Crystal & Space group & Case & Method & Remark & Result & measured \\
\hline
Cu2MgI4 & I-42m & - & HSE06 & - & formation energy from the elements -0.78 eV/atom & - \\
Cs4TlI4Cl & I4 & - & r²SCAN+SOC & - & electron effective mass m* 2.03 m_0 & - \\
Ta2HfSi2C5 & P3m1 & - & r²SCAN & - & lowest zone-center optical phonon frequency (negative if imaginary) 46.95 cm⁻¹ & - \\
Ti2Ta4N3 & Cm & - & PET-OMAD-S (machine-learned potential) & - & G_VRH 125.0 GPa; aggregate Young's modulus Y (VRH) 319.3 GPa; Poisson's ratio νH in the Hill approximation 0.277; vL (polycrystal) 5.692 km/s; polycrystalline shear wave velocity 3.162 km/s; Debye temperature from elastic constants 449.3 K & - \\
In4AlPBi4 & I-4m2 & - & LDA & - & electronic DOS in a window of about ±0.2 eV centered on the Fermi energy 0.083 states/eV per atom & - \\
Sc4Au3In & R-3m & at 1.5 gigapascals & r²SCAN & - & cell length a 4.818 Å; length of lattice vector c 23.64 Å; density 9.284 g/cm^3; mean distance to the closest neighbouring atom 2.872 Å; min. In–1NN distance 3.001 Å; first-shell In bond distance (max.) 3.287 Å & - \\
SrO & P6_3/mmc & at the lattice parameters of BaO & PBEsol & - & calculated Eg^dir 2.116 eV & unstrained SrO (NaCl type, Fm-3m): smallest direct gap 5.79 eV (single crystal, 2 K, direct gap at X point) \\
LiMgBN2 & I-4m2 & - & OFR2 & - & volume 12.5 Å3/atom & - \\
Ba3ZnO & Pm-3m & - & r²SCAN-L & - & formation energy from the elements -1.11 eV/atom & - \\
CsKLi2ZrSe4 & P2 & -1% strain applied along the [100] axis & HSE06 & - & calculated Eg^dir 3.418 eV & - \\
TiAu2Al & Fm-3m & - & PET-OMAD-S (machine-learned potential) & without LO-TO splitting & top zone-centre optical mode 227 cm⁻¹ & - \\
In4BiSb3 & I4mm & at 1.5 gigapascals & r²SCAN-L & - & volume 28.9 Å3/atom & - \\